Calculated properties

| formula | symmetry | functional | result |
|---|---|---|---|
| Ti3MoGa4 | Pmn2_1, #31 | r²SCAN | states at the Fermi level 0.55 per eV per atom |
| MnN | C2/m, #12 | r²SCAN | cohesive energy 4.57 eV/atom; density 5.43 g/cm³ |